DFT results

r²SCAN gives YTiGe$_{4}$ (space group Amm2) an interband ε$_{2}$ at 3 eV of 19 and an interband ε$_{2}$ at 5 eV of 13.